We ran PBE+D3(BJ) on a 2D form of CaMgCl4 and found that its electron affinity is 3.05 eV. We ran HSE06@PBE on a sheet of In4Se3S (remark: doubtful) and found that its electron affinity is 4.14 eV.